Calculated properties

formula	symmetry	case	method	remark	result
tetragonal In$_2$Zr	#141	r2SCAN-relaxed structure	r2SCAN + Boltzmann transport with a constant relaxation time	this method missed its lab check on Hall coefficients for a constant mean free path; a component's sign depends on the scattering that is assumed	ordinary weak-field Hall coefficient at 295 K (negative if electron-like) (field along a) 2.69 ×10⁻¹⁰ m³/C; ordinary weak-field Hall coefficient at 295 K (negative if electron-like) (field along c) -1.71 ×10⁻¹⁰ m³/C; ordinary weak-field Hall coefficient at 295 K (negative if electron-like) (averaged over directions) 1.22 ×10⁻¹⁰ m³/C
rhombohedral Al$_4$Zr$_3$C$_6$	#166	r2SCAN-relaxed structure	r2SCAN + SOC + Boltzmann transport with a constant mean free path	the same calculation in r2SCAN missed its lab check; a component's sign depends on the scattering that is assumed; may not be converged; so anisotropic that a polycrystal's value can lie far from the mean	ordinary weak-field Hall coefficient at 295 K (negative if electron-like) (field along a) 13.8 ×10⁻¹⁰ m³/C; ordinary weak-field Hall coefficient at 295 K (negative if electron-like) (field along c) 1.80 ×10⁻¹⁰ m³/C; ordinary weak-field Hall coefficient at 295 K (negative if electron-like) (averaged over directions) 9.80 ×10⁻¹⁰ m³/C
hexagonal GaCuZr	#194	r2SCAN-relaxed structure	LAK + Boltzmann transport with a constant relaxation time	the same calculation in r2SCAN missed its lab check on Hall coefficients for a constant mean free path; the lattice has imaginary phonons at 295 K in one or more functionals	ordinary weak-field Hall coefficient at 295 K (negative if electron-like) (field along a) 0.342 ×10⁻¹⁰ m³/C; ordinary weak-field Hall coefficient at 295 K (negative if electron-like) (field along c) 5.69 ×10⁻¹⁰ m³/C; ordinary weak-field Hall coefficient at 295 K (negative if electron-like) (averaged over directions) 2.12 ×10⁻¹⁰ m³/C
Y2CH2	P-3m1	r2SCAN structure	r2SCAN + SOC + Boltzmann transport with a constant mean free path	the same calculation in r2SCAN missed its lab check; the mean Hall coefficient's sign depends on the scattering that is assumed	ordinary weak-field Hall coefficient at 295 K (negative if electron-like) (field along a) -57.1 ×10⁻¹⁰ m³/C; ordinary weak-field Hall coefficient at 295 K (negative if electron-like) (field along c) -37.5 ×10⁻¹⁰ m³/C; ordinary weak-field Hall coefficient at 295 K (negative if electron-like) (averaged over directions) -50.5 ×10⁻¹⁰ m³/C
orthorhombic NiNbB	#63	structure optimized with r2SCAN, axes chosen so that b > a > c	LAK + Boltzmann transport with a constant mean free path	the same calculation in r2SCAN missed its lab check; the mean Hall coefficient's sign depends on the scattering that is assumed; so anisotropic that a polycrystal's value can lie far from the mean	ordinary weak-field Hall coefficient at 295 K (negative if electron-like) (field along a) -0.836 ×10⁻¹⁰ m³/C; ordinary weak-field Hall coefficient at 295 K (negative if electron-like) (field along b) 3.58 ×10⁻¹⁰ m³/C; ordinary weak-field Hall coefficient at 295 K (negative if electron-like) (field along c) -1.85 ×10⁻¹⁰ m³/C; ordinary weak-field Hall coefficient at 295 K (negative if electron-like) (averaged over directions) 0.298 ×10⁻¹⁰ m³/C
hexagonal GaAuZr	#187	r2SCAN-relaxed structure	LAK + Boltzmann transport with a constant mean free path	the same calculation in r2SCAN missed its lab check; the mean Hall coefficient's sign depends on the scattering that is assumed	ordinary weak-field Hall coefficient at 295 K (negative if electron-like) (field along a) -20.6 ×10⁻¹⁰ m³/C; ordinary weak-field Hall coefficient at 295 K (negative if electron-like) (field along c) 24.6 ×10⁻¹⁰ m³/C; ordinary weak-field Hall coefficient at 295 K (negative if electron-like) (averaged over directions) -5.50 ×10⁻¹⁰ m³/C
Rh5B4	P63/mmc	r2SCAN structure	LAK + Boltzmann transport with a constant mean free path	the same calculation in r2SCAN missed its lab check; a component's sign depends on the scattering that is assumed	ordinary weak-field Hall coefficient at 295 K (negative if electron-like) (field along a) 3.97 ×10⁻¹⁰ m³/C; ordinary weak-field Hall coefficient at 295 K (negative if electron-like) (field along c) 0.635 ×10⁻¹⁰ m³/C; ordinary weak-field Hall coefficient at 295 K (negative if electron-like) (averaged over directions) 2.86 ×10⁻¹⁰ m³/C
hexagonal Sn$_3$AuNa$_2$	#194	r2SCAN-relaxed structure	r2SCAN + Boltzmann transport with a constant mean free path	this method missed its lab check; the mean Hall coefficient's sign depends on the scattering that is assumed; the bands' parts of the mean Hall coefficient nearly cancel, so unequal scattering could change even its sign	ordinary weak-field Hall coefficient at 295 K (negative if electron-like) (field along a) -15.2 ×10⁻¹⁰ m³/C; ordinary weak-field Hall coefficient at 295 K (negative if electron-like) (field along c) 9.90 ×10⁻¹⁰ m³/C; ordinary weak-field Hall coefficient at 295 K (negative if electron-like) (averaged over directions) -6.86 ×10⁻¹⁰ m³/C
rhombohedral Ga$_2$Li$_3$	#166	r2SCAN-relaxed structure	r2SCAN + Boltzmann transport with a constant mean free path	this method missed its lab check	ordinary weak-field Hall coefficient at 295 K (negative if electron-like) (field along a) 1.99 ×10⁻¹⁰ m³/C; ordinary weak-field Hall coefficient at 295 K (negative if electron-like) (field along c) 5.56 ×10⁻¹⁰ m³/C; ordinary weak-field Hall coefficient at 295 K (negative if electron-like) (averaged over directions) 3.18 ×10⁻¹⁰ m³/C
PdCoO$_2$ delafossite	-	r2SCAN-relaxed structure	r2SCAN + Boltzmann transport with a constant mean free path	this method missed its lab check; the mean Hall coefficient's sign depends on the scattering that is assumed; so anisotropic that a polycrystal's value can lie far from the mean; numerically unsure, as it hardly conducts in one direction	ordinary weak-field Hall coefficient at 295 K (negative if electron-like) (field along a) -1.55 ×10⁻¹⁰ m³/C; ordinary weak-field Hall coefficient at 295 K (negative if electron-like) (field along c) -2.40 ×10⁻¹⁰ m³/C; ordinary weak-field Hall coefficient at 295 K (negative if electron-like) (averaged over directions) -1.83 ×10⁻¹⁰ m³/C
orthorhombic PbPdCa	#62	DFT-r2SCAN optimised structure, b$_0$ < a$_0$ < c$_0$	LAK + Boltzmann transport with a constant mean free path	the same calculation in r2SCAN missed its lab check	ordinary weak-field Hall coefficient at 295 K (negative if electron-like) (field along a) 0.237 ×10⁻¹⁰ m³/C; ordinary weak-field Hall coefficient at 295 K (negative if electron-like) (field along b) -2.60 ×10⁻¹⁰ m³/C; ordinary weak-field Hall coefficient at 295 K (negative if electron-like) (field along c) -4.28 ×10⁻¹⁰ m³/C; ordinary weak-field Hall coefficient at 295 K (negative if electron-like) (averaged over directions) -2.22 ×10⁻¹⁰ m³/C
tetragonal Cd$_4$Pt$_2$Sr	#136	r2SCAN-relaxed structure	HSE06 + Boltzmann transport with a constant relaxation time	the same calculation in r2SCAN missed its lab check on Hall coefficients for a constant mean free path; a component's sign depends on the scattering that is assumed	ordinary weak-field Hall coefficient at 295 K (negative if electron-like) (field along a) 0.859 ×10⁻¹⁰ m³/C; ordinary weak-field Hall coefficient at 295 K (negative if electron-like) (field along c) 1.71 ×10⁻¹⁰ m³/C; ordinary weak-field Hall coefficient at 295 K (negative if electron-like) (averaged over directions) 1.14 ×10⁻¹⁰ m³/C